PbS (space group P2$_1$/m, #11), $\mathrm{Au_{Pb}}$ (6-fold site), 1 of 16 replaced by MS0 (remark: doubtful: it includes the strain energy of another functional's geometry) → substitution energy 1.8 eV
Pb4SnS4Se (space group C2), Al substituting for Sn, 1 in 5 by PET-OMAD-S (machine-learned potential) → substitution energy -0.7 eV
TiCoSn (space group Pnma, #62), $\mathrm{Cd_{Sn}}$, 1 of 8 replaced by DFT (PBEsol) → substitution energy 1.4 eV
In$_6$GaBi (space group P4/mmm, #123), $\mathrm{Pb_{In}}$ (next to 4 Ga and 8 In), 1 of 24 replaced by DFT-LDA (remark: doubtful: it includes the strain energy of another functional's geometry) → substitution energy 0.2 eV